First-principles data

Formula, System, Functional, Remark, Result
germanium, "vanadium on a lattice site, at the measured lattice, charge -1, spin 1, about Td symmetry, nucleus: V with 4 Ge at 2.46 to 2.47 Å, part of the defect and with the most spin", HSE06, -, net spin within the atom's Voronoi cell 2.303 electrons; s-projected spin magnetization within the atom's PAW sphere 0.025 electrons; p contribution to the site's PAW-sphere spin magnetisation 0.001 electrons; atomic d spin population ρ_d (PAW sphere) 2.085 electrons
H/Si(110) (initially one H atop each surface Si) with 4.8 × 10¹⁴ cm⁻² of added HCl, "recoil ejection of H from the surface, H bonded to 1 surface Si atom and 0.81 Å lower than the highest atom, initial velocity along the outward normal, 1.25 nm² supercell, T = 0 K", r2SCAN molecular dynamics, "this method missed its lab check on differences between elements' cohesive energies; from the kinematics of one elastic head-on hit from behind, so not a sputtering threshold", minimum incident He ion energy to reach the recoil threshold 6.51 eV; minimum incident Ne ion energy to reach the recoil threshold 23.1 eV; minimum incident Ar ion energy to reach the recoil threshold 43.6 eV; minimum incident Kr ion energy to reach the recoil threshold 89.1 eV; minimum incident Xe ion energy to reach the recoil threshold 138 eV; incident e⁻ energy at the onset of ejection by direct momentum transfer 1.92 keV
Zn2SnO4 (P4122) with Si on 6.25% of the Sn sites (7.7×10²⁰ cm⁻³), "periodic array of neutral dopants, at the undoped r2SCAN lattice", r²SCAN, not checked against measurements, average relative lattice constant change expected on relaxing the supercell -0.350 %; relative change in lattice parameter c on relaxing the cell -0.377 %; fractional change in lattice spacing normal to c if the supercell were relaxed -0.336 %; Δa/a per unit doping concentration -4.53 Å3; calculated E_g(strained) − E_g(unstrained) for the dopant-induced lattice strain alone 0.044 eV
aqueous [Pb(SO₄)₂(H₂O)₃]²⁻ ion, "roughly square pyramidal, singlet, ligand bound by 2 sulfuryl O; ligand, in any protonation state: sulfate", B3LYP-D4/C-PCM with no outer waters, -, shortest bond length from Pb to the ligand's sulfuryl O 2.502 Å; longest bond length from Pb to the ligand's sulfuryl O 2.514 Å; length of the shortest Pb–OH₂ bond 2.462 Å; longest Pb–OH2 bond length 2.681 Å